First-principles data

compound & space group & case & theory & remark & result \\
\hline
diamond (C) & - & Be_C–H_i, charge -1, atom: Be with 1 H at 1.22 Å and 4 C at 1.59 to 1.87 Å, part of the defect & r²SCAN ΔSCF & such values missed their lab check, which had only other elements; one k-point can split like atoms by about 0.3 eV & Be 1s core-level shift with respect to Be_C in the -2 charge state 2.65 eV \\
wurtzite AlN & P63mc & Be on Al's site next to O on N's site, charge 0, atom: Be with 3 N at 1.72 Å, part of the defect & HSE06 ΔSCF on r²SCAN geometries & such values missed their lab check, which had only other elements & Be 1s core-level shift with respect to Be_Al in the -1 charge state 0.91 eV \\